Simulation summary

crystal & symmetry & system & functional & remark & result & measured \\
\hline
Ta$_6$HfRu & I4/mmm, tetragonal & - & DFT (PBEsol) & - & density of states within about 0.2 eV of the Fermi level 0.945 states/eV per atom & - \\
ordered Sn$_{0.5}$Si$_{2.5}$C & Pmm2, orthorhombic & [010]–[100] shear strain: +5.4% & r2SCAN+rVV10 & - & density of states within about 0.2 eV of the Fermi level 0.263 states/eV per atom & - \\
TaCrSi$_3$C$_5$ & P3m1, trigonal & - & MVS & - & density of states within about 0.2 eV of the Fermi level 0.238 states/eV per atom; spin polarisation near the Fermi level -30.49 %; largest spin moment on one atom 2.369 μB & - \\
Pd$_4$PtNi$_5$ & C2/m, monoclinic & fixed Fe$_4$PtNi$_5$ cell & BEEF-vdW & - & density of states within about 0.2 eV of the Fermi level 1.381 states/eV per atom; spin polarisation near the Fermi level -64.09 %; largest spin moment on one atom 0.708 μB & - \\
RhLi$_7$ & Fm$\bar{3}$m, cubic & - & optB88-vdW & - & density of states within about 0.2 eV of the Fermi level 0.393 states/eV per atom & - \\
Co$_2$HfSi$_2$ & I4/mmm, tetragonal & uniaxial strain ε = +1% along [110] & HSE06 hybrid DFT & - & density of states within about 0.2 eV of the Fermi level 0.288 states/eV per atom & - \\
Sc2PdCu & Fm-3m & - & HISS & - & density of states within about 0.2 eV of the Fermi level 0.536 states/eV per atom; mean Fermi velocity 6.969 10⁵ m/s; shear modulus (Hill average) 39.29 GPa; Young's modulus (Hill average) 104.7 GPa; elastic constant C11 155.2 GPa; elastic constant C12 78.86 GPa & - \\
IrPd$_3$ & Pm$\bar{3}$m, cubic & - & HSE12s & doubtful & density of states within about 0.2 eV of the Fermi level 0.734 states/eV per atom; mean Fermi velocity 5.544 10⁵ m/s & - \\
HfNb$_2$MoC$_4$ & C2/m, monoclinic & uniaxial strain ε = +1.5% along [001] & DFT-LDA & - & density of states within about 0.2 eV of the Fermi level 0.406 states/eV per atom; energy relative to the unstrained cell 3.168 meV/atom; uniaxial stress, positive in tension 6.356 GPa & - \\
Zr$_6$C & P$\bar{3}$1m, trigonal & - & HSE06 hybrid DFT & - & density of states within about 0.2 eV of the Fermi level 0.492 states/eV per atom & - \\
Hg2ZnSb2 & P3m1 & +1% biaxial strain in the (0001) plane & WC & - & density of states within about 0.2 eV of the Fermi level 0.419 states/eV per atom & - \\
Y$_2$Zr$_6$SO & Fm$\bar{3}$m, cubic & - & r2SCAN meta-GGA & - & density of states within about 0.2 eV of the Fermi level 0.595 states/eV per atom & - \\
Mn3Si & P63/mmc & on the lattice of Mn3Ge & DFT (PBEsol) & - & density of states within about 0.2 eV of the Fermi level 1.238 states/eV per atom; spin polarisation near the Fermi level 41.62 %; largest spin moment on one atom 1.495 μB; magnetocrystalline anisotropy (positive for an easy axis) -0.161 meV/atom; magnetocrystalline anisotropy per volume (positive for an easy axis) -2.247 MJ/m³; orbital moment of the most magnetic element 0.015 μB & unstrained Mn3Si (DO3, Fm-3m): ordered moment 0.19 μB (for Mn, A,C site) \\
K$_2$BiRuO$_6$ & Fm$\bar{3}$m, cubic & fixed K$_2$NbRuO$_6$ cell & r2SCAN-L & doubtful: the cell isn't fully relaxed & density of states within about 0.2 eV of the Fermi level 0.279 states/eV per atom; spin polarisation near the Fermi level 80.74 %; largest spin moment on one atom 1.721 μB & - \\
FeCo$_2$Ga & Fm$\bar{3}$m, cubic & P = 4.5 GPa & DFT (PBEsol) & - & density of states within about 0.2 eV of the Fermi level 0.289 states/eV per atom; mean Fermi velocity 5.874 10⁵ m/s; spin polarisation near the Fermi level 50.76 %; largest spin moment on one atom 2.701 μB & - \\
Hf$_3$Rh & Cmcm, orthorhombic & fixed Ti$_3$Rh cell & HSE06 hybrid DFT & - & density of states within about 0.2 eV of the Fermi level 0.519 states/eV per atom & - \\
Ta$_2$Mo$_2$CN$_3$ & P3m1, trigonal & +1% [0001] uniaxial strain, lateral dimensions fixed & SCAN & - & density of states within about 0.2 eV of the Fermi level 0.315 states/eV per atom & - \\
La$_3$Co$_2$NiSn$_3$ & P$\bar{6}$2m, hexagonal & - & LDA (VWN) & - & density of states within about 0.2 eV of the Fermi level 0.720 states/eV per atom & - \\
SrMg$_2$Hg$_6$ & Immm, orthorhombic & biaxial ε$_∥$ = +1.2%, (001) plane & HSE06 hybrid DFT & - & density of states within about 0.2 eV of the Fermi level 0.307 states/eV per atom; energy relative to the unstrained cell 1.257 meV/atom; mean in-plane stress, positive in tension 0.676 GPa & - \\
PuRh$_3$ & Pm$\bar{3}$m, cubic & (110) in-plane biaxial strain of +3%, no out-of-plane cell relaxation & HSE06 hybrid DFT & doubtful: the cells may be in different spin or electronic states, so their differences needn't come from the stated change & density of states within about 0.2 eV of the Fermi level 1.008 states/eV per atom; mean Fermi velocity 3.378 10⁵ m/s & - \\
TiMoS$_2$Te$_2$ & P$\bar{6}$m2, hexagonal & - & DFT-LDA & - & density of states within about 0.2 eV of the Fermi level 0.730 states/eV per atom & - \\
Sr$_2$Cr$_2$O$_5$ & Pmmm, orthorhombic & ↑↓↑↓ spin stacking of (001) planes & DFT (PBEsol) & doubtful & density of states within about 0.2 eV of the Fermi level 0.484 states/eV per atom; spin polarisation near the Fermi level -36.82 %; largest spin moment on one atom 2.030 μB & - \\
Cu$_2$ZnSnSe$_2$Te$_2$ & C2, monoclinic & uniaxial strain ε = +2.25% along [001] & DFT (PBEsol) & - & density of states within about 0.2 eV of the Fermi level 0.084 states/eV per atom; energy relative to the unstrained cell 1.606 meV/atom; uniaxial stress, positive in tension 0.946 GPa & - \\
MgIn$_2$ & I4/mmm, tetragonal & uniaxial strain ε = +4.5% along [110] & vdW-DF-cx & - & density of states within about 0.2 eV of the Fermi level 0.433 states/eV per atom; mean Fermi velocity 11.38 10⁵ m/s; uniaxial stress, positive in tension 0.853 GPa & - \\
Nb$_3$W$_4$Mo & P4/mmm, tetragonal & - & DFT (PBEsol) & - & density of states within about 0.2 eV of the Fermi level 0.486 states/eV per atom; shear modulus (Hill average) 111.8 GPa; Young's modulus (Hill average) 293.9 GPa; elastic constant C11 452.6 GPa; elastic constant C12 173.4 GPa; elastic constant C13 170.6 GPa & - \\
Ti$_2$NbS$_3$Te$_3$ & P3m1, trigonal & fixed Hf$_2$NbS$_3$Te$_3$ cell & SOGGA & - & density of states within about 0.2 eV of the Fermi level 0.736 states/eV per atom & - \\
Sc$_2$TaCo & Imm2, orthorhombic & - & r2SCAN meta-GGA & - & density of states within about 0.2 eV of the Fermi level 0.718 states/eV per atom; mean Fermi velocity 3.051 10⁵ m/s & - \\
CaCuSb2 & P4/nmm & - & DFT (PBEsol) & - & density of states within about 0.2 eV of the Fermi level 0.423 states/eV per atom & - \\
Sc2C & P-3m1 & - & HSE06 hybrid DFT & - & density of states within about 0.2 eV of the Fermi level 0.498 states/eV per atom; mean Fermi velocity 3.117 10⁵ m/s & - \\
ordered BaIn$_{2.5}$Al$_{1.5}$ & P$\bar{4}$m2, tetragonal & biaxial ε$_∥$ = -1.5%, (001) plane & MGGAC & doubtful & density of states within about 0.2 eV of the Fermi level 0.201 states/eV per atom & - \\
Sc$_2$CoSnGe & C2/m, monoclinic & - & DFT (PBEsol) & - & density of states within about 0.2 eV of the Fermi level 0.619 states/eV per atom & - \\
TaCoNi$_2$Al$_4$ & P4/mmm, tetragonal & - & DFT-LDA & - & density of states within about 0.2 eV of the Fermi level 0.498 states/eV per atom; spin polarisation near the Fermi level 2.33 %; largest spin moment on one atom 0.469 μB & - \\